First-principles data

With transition-state theory on ωB97M-V//r2SCAN+rVV10, we obtain for MoO2Cl2 adsorbed on a full inhibitor layer of pyridine (bound by pyridine → pyridine*; 2.1 per nm²) on amorphous SiO2 with 4.1 OH per nm² (1.45 nm² cell) (remark: not checked against measurements; one patch of a glass that a learned potential made; the slab has a lower form; with estimated vibrations) an Arrhenius activation energy for molecular desorption (400 °C) of 1.01 eV, a log10(k_des/s⁻¹) for molecular desorption at 250 °C of 7.6, a log10(k_des/s⁻¹) for molecular desorption at 400 °C of 9.8 and a log10(k_des/s⁻¹) for molecular desorption at 550 °C of 11.1.